* Cu4PdPr in F-43m: DFT-r2SCAN mean atomic volume 15.1 A^3/atom
* InAuSr in Pnma: r²SCAN+rVV10 E_form -0.73 eV per atom
* ZrNBr in R-3m: DFT-HSE06 computed smallest valence-to-conduction band separation at the same k-point 3.06 eV
* SnAs2O7 in R-3, (01-12) surface: band alignment in G0W0 (on r²SCAN's bands) ionization energy (G0W0) 10.17 eV, electron affinity χ of the lowest-energy surface from G_0W_0 4.29 eV
* PtYLiSb in F-43m, (100) surface: DFT-r2SCAN (remark: perhaps lowered by a distortion) E_surf 0.17 J/m^2
* VNa2KO4 in I-42m: DFT-r2SCAN mass density 2.78 g/cm^3, E_coh 4.74 eV per atom
* HgIBr in Pmmn, H interstitial (H_{i}): the study of a defect (r²SCAN+rVV10, against HSE06's band edges) defect formation energy E_f (EF at midgap, most favorable chemical potentials) 0.99 eV
* SnGaIr in F-43m: DFT-PBEsol E_form -0.28 eV per atom
* AlSb, doped with 10^17.6 cm⁻³ Mg, grown at 450 °C with anion share 0.5 and 10^−1 bar of hydrogen, annealed at 450 °C: r²SCAN (remark: an upper limit) log₁₀ of the concentration of compensating charges in cm⁻³ 12
* Ba2CaO6 in C2/m: DFT-HSE06 computed Eg 3.98 eV
* Rb3VO4 in Pmmn: DFT-HSE06 computed Eg 5.45 eV
* Sc2Cs3Br9 in P63/mmc: r²SCAN+rVV10 E_form -2.08 eV per atom
* VBa2NaO5 in P21/m, O self-interstitial (O_{i}): DFT-r2SCAN binding energy (BE) of one additional O atom 0.62 eV, volume change on inserting one O atom 17.9 Å³, ΔM_tot of the cell on adding one O atom 0.00 μ_B
* InCuMg2 in P4/mmm: DFT-r2SCAN mean atomic volume 18.8 A^3/atom
* AlAs/GaAs heterostructure with a cation-first interface and −0.4% strain in GaAs: HSE06 with PBE spin-orbit shift and PBE potential alignment (remark: positive if it keeps its carrier in the second material) valence band offset 0.527 eV, conduction band edge discontinuity at the interface 0.109 eV
* AuY in Cmcm, spin polarisation off: r²SCAN+rVV10 E_form -0.94 eV per atom